Calculated properties

We ran RPBE at r2SCAN's lattice on a Ga antisite on the As site next to O on the As site in zincblende GaAs (#216) (charge -1, Cs symmetry) and found that its O–Ga separation averaged over 3 neighbours of the defect's oxygen atom (64-site supercell, single-k-point sampling) is 2.048 Å.